DFT results

Formula & Symmetry & Functional & E$_{form}$ [eV per atom] \\
\hline
Au3HfTe4 & P-43m & r2SCAN & -0.4 \\
LuBi2O4I & P4/mmm & r2SCAN & -2.1 \\
zinc tin bismuth arsenide (Zn$_7$Sn$_8$BiAs$_{16}$) & P1 & HSEsol & -0.2 \\
La2RhAl4Ge2 & I4/mmm & r2SCAN & -0.8 \\
NiCdBi & F-43m & r2SCAN & 0.0 \\
Nb2PtTe6 & C2/m & optB86b-vdW & -0.4 \\
Ag2CdSiTeSe3 & P1 & HSE06 & -0.4 \\
ordered NaBr$_{0.5}$Cl$_{0.5}$ & R$\bar{3}$m & r2SCAN+rVV10 & -2.0 \\
AsCuHfSi & P4/nmm & r2SCAN & -0.6 \\
double perovskite Ba$_2$LiO$_6$Os & - & r2SCAN & -2.3 \\
Mn5Ga & C2/m & r2SCAN & -0.1 \\
defect chalcopyrite Al$_2$HgS$_4$ & - & r2SCAN & -1.0 \\